First-principles data

La18Mn8AuSb36 [C2, no. 5] by r²SCAN => formation energy from the elements -0.92 eV/atom
MgCd2ZnO4 [Imma, no. 74] by r2SCAN+rVV10 => formation energy from the elements -1.76 eV/atom
ordered In0.5Al0.5Sb [P-4m2, no. 115] by r²SCAN => formation energy from the elements -0.25 eV/atom
Cu8In7AlSe8S8 [C2, no. 5] by HSEsol => formation energy from the elements -0.65 eV/atom
Ca3Cu4Ge4 [Immm, no. 71] by r2SCAN+rVV10 => formation energy from the elements -0.44 eV/atom
ordered LaSe1.75S0.25 [P1, no. 1] by r2SCAN+rVV10 => formation energy from the elements -2.06 eV/atom
Sc3C [R-3m, no. 166] by r²SCAN => formation energy from the elements -0.36 eV/atom
Ba2Sn3S8 [C2/m, no. 12] by r²SCAN => formation energy from the elements -1.08 eV/atom
CaFeO2 [P-421m] by r2SCAN+U => formation energy from the elements -2.35 eV/atom
Zr6Rh7Al16 [Fm-3m, no. 225] by r²SCAN => formation energy from the elements -0.90 eV/atom
alpha-gallium sesquioxide [R-3c, no. 167] by B3LYP => formation energy from the elements -1.94 eV/atom; vs expt.: Ga2O3 (C2/m): formation enthalpy -2.291 eV/atom
SnSi53 [F-43m, no. 216] by HSE => formation energy from the elements 0.01 eV/atom